Calculations on GaAlAs$_{2}$ (gallium aluminum arsenide) (Cm) (under uniaxial strain of -1.5% in the [100] direction) with CHGNet 0.3.0 (machine-learned potential) yield an energy relative to the unstrained cell of 0.465 meV/atom and a uniaxial stress, positive in tension of -0.425 GPa.